| Crystal | Space group | System | Functional | Enthalpy of formation [eV/atom] |
|---|---|---|---|---|
| Pb2ZrTiO6 | P4/mmm, No. 123 | initialized in the P4/mmm phase | SevenNet-l3i5 (machine-learned potential) | -2.3 |